compound, space group, method, bulk modulus [GPa]
In2GaAlSbAs3, P1, PET-OMat-S+D3(BJ) (machine-learned potential), 57
InGa4AlP6, P3m1, PET-OMat-S (machine-learned potential), 73
RbAlPH, P63mc, PET-OMat-S (machine-learned potential), 35
BaCdTe2, I-4m2, SevenNet-l3i5 (machine-learned potential), 30